Calculated properties

Task: estimate the ωB97X-D3(BJ) result for Al(CH3)2Cl + SiHCl → Al(SiHClCH3)(CH3)Cl (insertion, gas phase).
Answer: Hirshfeld charge on Al in the product 0.47 e and Hirshfeld charge on Si in the product 0.20 e